DFT results

crystal & symmetry & theory & remark & energy difference ΔE with respect to the P2/c phase [meV per atom] \\
\hline
SnGe & P63mc & WC & doubtful: it includes the strain energy of another functional's geometry & -54.69 \\
orthorhombic FeCo & Cmmm & PET-OMat-S (machine-learned potential) & - & -15.69 \\
fergusonite NbYO4 & C2/c & GGA-PBE & - & -5.30 \\
ilmenite SnZnO3 & - & GGA-PBE & - & -124.8 \\
PbSn & R-3m & LDA (VWN) & doubtful: it includes the strain energy of another functional's geometry & -29.85 \\